Calculated properties

Task: estimate the PET-OMat-S (machine-learned potential) result for the (11-20) surface of zinc silicon nitride (ZnSiN2) (P3m1) (6.1 Å thick film).
Answer: surface formation energy 1.0 J m⁻²